Simulation summary

Calculations on wolframite-type InNbO4 with r2SCAN yield an energy separation to the next conduction band at the CBM of 0.47 eV, a smallest energy separation to the next band among states near the valence band maximum of 0.01 eV, a hole effective mass in the lightest direction of 2.15 m₀, a largest principal effective mass of holes of 3.12 m₀, a magnitude of the exchange splitting of the valence band edge of 0.00 eV and an energy separation to the next band at the valence band maximum of 0.25 eV. Calculations on CdClF (P4/nmm) with r2SCAN+rVV10 yield an energy separation to the next conduction band at the CBM of 1.70 eV, a smallest energy separation to the next band among states near the valence band maximum of 0.17 eV, a hole effective mass in the lightest direction of 1.33 m₀, a largest principal effective mass of holes of 2.86 m₀, a magnitude of the exchange splitting of the valence band edge of 0.00 eV and an energy separation to the next band at the valence band maximum of 0.55 eV.